PET-OMat-S (machine-learned potential) predicts that ZrGeSi (F222, no. 22) has an average volume per atom of 17.6 Å^3/atom. GFN1-xTB (tight binding) predicts that MoWSe₄ (Pmmn, no. 59) (+0.5% biaxial strain parallel to (010)) has an average volume per atom of 19.5 Å^3/atom.